Simulation summary

Compound, Case, Functional, Remark, Stable charge with the Fermi level at the VBM of 4H-SiC [e], Stable charge with the Fermi level at the CBM of 4H-SiC [e]
SiO2/4H-SiC(1-100) interface with one nearby C atom replaced by Si, "5.6 Å into the 4H-SiC from interface 1, at a site bonded to 4 Si", TASK, one site in one model; shallow levels aren't counted, 1, 0.00